Simulation summary

TiVO4 [C2221], (110) surface, 4.6 Å film by SevenNet-0 (machine-learned potential) → surface energy 0.47 J/m^2
(110) TiTa8 surface [I4/mmm], 13.9 Å film by r2SCAN → nearest-neighbor distance averaged over all atoms 2.783 Å, film thickness measured between the outermost atomic centers 11.46 Å, separation of the closest pair of atoms 2.753 Å
Cu2CdGeSeTe3 [Cm] by r2SCAN (remark: doubtful: the gap is so narrow that the bands may be crossed or inverted) → theoretical E_g (direct) 0.136 eV
Ta2V3Cu [R-3m] by r2SCAN → DOS within ~0.4 eV of E_F 1.095 states/eV per atom